DFT results

We ran HSE on a Ti-for-Hf substitution in tetragonal Pd4HfCa3 [P4/mmm] (on 1 of 4 sublattice sites) and found that its mean density of states in a window of roughly ±0.4 eV centred on EF is 0.415 states/eV per atom.
When Na substituting for Al in Pt3Al [P4/mbm] (1 in 8) is calculated with HSE, the mean density of states in a window of roughly ±0.4 eV centred on EF is 0.500 states/eV per atom.
When a W-for-Ti substitution (6-fold site) in cubic CoTi2 [Fd-3m] (on 1 of 16 sublattice sites) is calculated with r²SCAN, the mean density of states in a window of roughly ±0.4 eV centred on EF is 1.132 states/eV per atom.
When a neutral Fe vacancy (13-fold site) in Fe6BGe2 [P-62m] (27-atom cell) is calculated with HSE, the mean density of states in a window of roughly ±0.4 eV centred on EF is 0.315 states/eV per atom, the spin polarization P close to the Fermi level is -35.84 %, the net spin magnetic moment per cell is 41.73 μ_B and the maximum local spin moment is 2.788 μ_B.
When monoclinic Hg2SnZnPb4Te8 [C2/m] is calculated with vdW-DF2, the mean density of states in a window of roughly ±0.4 eV centred on EF is 0.273 states/eV per atom.
When monoclinic Ni2Pt4GeSi2 [Pm] is calculated with r2SCAN+rVV10, the mean density of states in a window of roughly ±0.4 eV centred on EF is 0.257 states/eV per atom.
When a neutral H interstitial in Sc5Ge3 [Fmmm] (32-atom cell) is calculated with GGA-PBEsol, the mean density of states in a window of roughly ±0.4 eV centred on EF is 1.026 states/eV per atom.
We ran v2-sregTM on a Ni-for-Ir substitution (site 2 of 2) in hexagonal Ir6CrTi [P-6m2] (on 1 of 18 sublattice sites) and found that its mean density of states in a window of roughly ±0.4 eV centred on EF is 0.640 states/eV per atom.
When a Pt-for-Ni substitution in cubic Ni4FeZr [F-43m] (on 1 of 16 sublattice sites) is calculated with r²SCAN, the mean density of states in a window of roughly ±0.4 eV centred on EF is 0.832 states/eV per atom, the spin polarization P close to the Fermi level is -53.71 % and the maximum local spin moment is 3.211 μ_B.
When a neutral vacancy on the Rh sublattice in tetragonal Rh2BaB2 [I4/mmm] (25-atom supercell) is calculated with HSE, the mean density of states in a window of roughly ±0.4 eV centred on EF is 0.267 states/eV per atom.
We ran GGA-PBEsol on a N-for-C substitution (site 1 of 2) in hexagonal GaTa4C3 [P63/mmc] (5.56% N doping) and found that its mean density of states in a window of roughly ±0.4 eV centred on EF is 0.305 states/eV per atom.
When a neutral vacancy on the Au sublattice (4-fold site) in tetragonal Ga4Au3PdY2 [P-4m2] (30-atom supercell) is calculated with HSE, the mean density of states in a window of roughly ±0.4 eV centred on EF is 0.357 states/eV per atom.
We ran HSE on Al2NAs [Pmn21] and found that its mean density of states in a window of roughly ±0.4 eV centred on EF is 0.027 states/eV per atom.
When Y2Au2SiGe [Cm] is calculated with r2SCAN+SOC (remark: doubtful: the average over energy may be far from the value at the Fermi level itself, and can even change the other way), the mean density of states in a window of roughly ±0.4 eV centred on EF is 0.375 states/eV per atom.
When a neutral In-on-Ir antisite in IrInO4 [P2/c] (24-atom cell) is calculated with r²SCAN, the mean density of states in a window of roughly ±0.4 eV centred on EF is 0.556 states/eV per atom.
We ran AM05 on a N-for-Se substitution (next to 1 Ga and 3 Ni) in tetragonal GaNi5Se8 [I-4m2] (on 1 of 16 sublattice sites) and found that its mean density of states in a window of roughly ±0.4 eV centred on EF is 0.624 states/eV per atom.
When a neutral vacancy on the Cu sublattice in orthorhombic CuCaO2 [Cmcm] (32-atom supercell) is calculated with N12, the mean density of states in a window of roughly ±0.4 eV centred on EF is 0.147 states/eV per atom.
When a neutral As-on-Sn antisite in SnAs [I4mm] (32-atom cell) is calculated with GGA-PBEsol, the mean density of states in a window of roughly ±0.4 eV centred on EF is 0.328 states/eV per atom.
We ran optB88-vdW on a B-for-N substitution (next to 3 Hf and 3 Nb) in hexagonal NbHfN2 [P-6m2] (on 1 of 24 sublattice sites) and found that its mean density of states in a window of roughly ±0.4 eV centred on EF is 0.294 states/eV per atom.
When the neutral Sr self-interstitial in triclinic Zn3Ag9Sr [P-1] (26-atom supercell) is calculated with HSEsol, the mean density of states in a window of roughly ±0.4 eV centred on EF is 0.282 states/eV per atom.
We ran rVV10 on Zr6BiSb [Pm-3] and found that its mean density of states in a window of roughly ±0.4 eV centred on EF is 1.336 states/eV per atom.
When Ga3AlN2P2 [Cm] is calculated with LDA, the mean density of states in a window of roughly ±0.4 eV centred on EF is 0.078 states/eV per atom.
When a neutral vacancy on the Ti sublattice (next to 4 C and 2 N) in tetragonal VTi3C2N2 [P4/mmm] (32-atom supercell) is calculated with GGA-PBEsol, the mean density of states in a window of roughly ±0.4 eV centred on EF is 0.404 states/eV per atom.
When Bi substituting for Ir in CaIrO3 [Cmcm] (1 in 6) is calculated with BLYP, the mean density of states in a window of roughly ±0.4 eV centred on EF is 0.455 states/eV per atom.